Simulation summary

According to DFT (PBEsol), Hg2CdSTe2 (I-4m2) has a lowest optical-branch frequency at the BZ center (negative for an imaginary mode) of 18.55 cm⁻¹.

According to DFT (PBEsol), La2Ir3CuAl4 (P-4m2) has a lowest optical-branch frequency at the BZ center (negative for an imaginary mode) of 48.47 cm⁻¹.

According to DFT (PBEsol), Zn6Au2PdTa3 (No. 65) has a lowest optical-branch frequency at the BZ center (negative for an imaginary mode) of 48.28 cm⁻¹.

According to DFT (PBEsol), Ni8RhW2 (No. 12) has a lowest optical-branch frequency at the BZ center (negative for an imaginary mode) of 120.8 cm⁻¹.

At the DFT (PBEsol) level, uranium trialuminide (No. 221) (+2.25% [001] uniaxial strain, lateral dimensions fixed) (remark: not the ground state) shows a lowest optical-branch frequency at the BZ center (negative for an imaginary mode) of 173.2 cm⁻¹.

At the DFT (PBEsol) level, AlZnNi4Hf2 (No. 164) shows a lowest optical-branch frequency at the BZ center (negative for an imaginary mode) of 94.82 cm⁻¹.

At the DFT (PBEsol) level, Pd4CrTi (No. 12) (remark: not the ground state) shows a lowest optical-branch frequency at the BZ center (negative for an imaginary mode) of 98.19 cm⁻¹.

According to MACE-MPA-0 (machine-learned potential), Ir2MnMo (No. 123) has a lowest optical-branch frequency at the BZ center (negative for an imaginary mode) of 83.51 cm⁻¹.